Computed values

HSE06 gives a Hf atom (bonded to 5 O at 1.89 to 2.20 Å; 1.3 Å into the monoclinic HfO2 from the interface) in a stack of m-HfO2(001) on a-SiO2 (remark: one small model of the interface) a ground-state intrinsic atomic orbital (IAO) charge on the hafnium atom of 1.58 e.
HSE06 gives a Hf atom (bonded to 6 O at 1.91 to 2.27 Å; 2.2 Å into the amorphous HfO2 from the interface) in a stack of amorphous HfO2 on amorphous Al2O3 (remark: one small model of the interface) a ground-state intrinsic atomic orbital (IAO) charge on the hafnium atom of 1.58 e.
HSE06 predicts that a Hf atom (bonded to 6 O at 1.97 to 2.44 Å; 1.3 Å into the orthorhombic Hf0.5Zr0.5O2 from the interface) in a stack of orthorhombic Hf0.5Zr0.5O2(100) on amorphous Al2O3 (remark: one small model of the interface; the alloy is an ordered stand-in) has a ground-state intrinsic atomic orbital (IAO) charge on the hafnium atom of 1.59 e.
HSE06 predicts that a Hf atom (bonded to 7 O at 2.10 to 2.31 Å; 3.0 Å into the amorphous Hf0.5Zr0.5O2 from the interface) in a stack of a-Hf0.5Zr0.5O2-coated a-SiO2 (remark: one small model of the interface) has a ground-state intrinsic atomic orbital (IAO) charge on the hafnium atom of 1.57 e.
HSE06 on HSE06+D3(BJ) geometries predicts that a Hf atom (bonded to 5 O at 1.93 to 2.42 Å and 1 S at 2.92 Å; 1.4 Å into the amorphous HfO2 from the interface) in a stack of amorphous HfO2 on monolayer MoS2 (remark: one small model of the interface) has a ground-state intrinsic atomic orbital (IAO) charge on the hafnium atom of 1.49 e.
HSE06 predicts that a Hf atom (bonded to 6 O at 1.96 to 2.17 Å; 5.3 Å into the amorphous HfO2 from the interface) in a stack of HfO2/Ga-terminated GaAs(001) (remark: one small model of the interface) has a ground-state intrinsic atomic orbital (IAO) charge on the hafnium atom of 1.45 e.
HSE06 on HSE06+D3(BJ) geometries predicts that a Hf atom (bonded to 8 O at 2.06 to 2.31 Å; 5.6 Å into the amorphous HfO2 from the interface) in a stack of 1L WSe2 covered by amorphous HfO2 (remark: one small model of the interface) has a ground-state intrinsic atomic orbital (IAO) charge on the hafnium atom of 1.54 e.
HSE06 predicts that a Hf atom (bonded to 6 O at 1.94 to 2.31 Å; 3.1 Å into the amorphous HfSiO4 from the interface) in a stack of Si(001) with an overlayer of HfSiO4 (remark: one small model of the interface) has a ground-state intrinsic atomic orbital (IAO) charge on the hafnium atom of 1.69 e.
HSE06 predicts that a Hf atom (bonded to 8 O at 2.10 to 2.38 Å; 5.0 Å into the amorphous HfO2 from the interface) in a stack of HfO2 on Ge(001) (remark: one small model of the interface) has a ground-state intrinsic atomic orbital (IAO) charge on the hafnium atom of 1.56 e.
HSE06 on HSE06+D3(BJ) geometries predicts that a Hf atom (bonded to 7 O at 2.09 to 2.32 Å; 5.5 Å into the amorphous HfO2 from the interface) in a stack of 1L WS2 covered by amorphous HfO2 (remark: one small model of the interface) has a ground-state intrinsic atomic orbital (IAO) charge on the hafnium atom of 1.56 e.
HSE06 gives a Hf atom (bonded to 7 O at 2.03 to 2.25 Å; 2.1 Å into the amorphous HfO2 from the interface) in a stack of a-La2O3-coated a-HfO2 (remark: one small model of the interface) a ground-state intrinsic atomic orbital (IAO) charge on the hafnium atom of 1.56 e.
HSE06 predicts that a Hf atom (bonded to 6 O at 2.00 to 2.24 Å; 5.7 Å into the amorphous HfO2 from the interface) in a stack of amorphous HfO2 on amorphous In2O3 (remark: one small model of the interface) has a ground-state intrinsic atomic orbital (IAO) charge on the hafnium atom of 1.55 e.
HSE06 gives a Hf atom (bonded to 6 O at 1.98 to 2.17 Å; 2.2 Å into the amorphous HfO2 from the interface) in a stack of Si(001) with an overlayer of HfO2 (remark: one small model of the interface) a ground-state intrinsic atomic orbital (IAO) charge on the hafnium atom of 1.53 e.
HSE06 predicts that a Hf atom (bonded to 6 O at 1.96 to 2.16 Å; 6.0 Å into the amorphous HfO2 from the interface) in a stack of a-HfO2-coated a-InGaZn4O7 (remark: one small model of the interface) has a ground-state intrinsic atomic orbital (IAO) charge on the hafnium atom of 1.50 e.
HSE06 predicts that a Hf atom (bonded to 6 O at 2.01 to 2.28 Å; 4.3 Å into the amorphous HfO2 from the interface) in a stack of HfO2/In-terminated InAs(001) (remark: one small model of the interface) has a ground-state intrinsic atomic orbital (IAO) charge on the hafnium atom of 1.54 e.
HSE06 predicts that an added Hf atom (bonded to 6 O at 1.97 to 2.82 Å; 1.7 Å into the amorphous InGa3Zn2O8 from the interface) at Hf on Ga's site with added H (charge +2; 2.5 Å into the amorphous InGa3Zn2O8 from the interface) in a stack of amorphous Al2O3 on amorphous InGa3Zn2O8 (remark: one small model of the interface; includes a wider rearrangement of the stack) has a ground-state intrinsic atomic orbital (IAO) charge on the hafnium atom of 1.62 e.